## Si2Sn (100) in I4/mmm, 5.0 Å thick film
PBEsol results
remark: doubtful
electronic DOS in a window of about ±0.2 eV centered on the Fermi energy: 0.345 states/eV per atom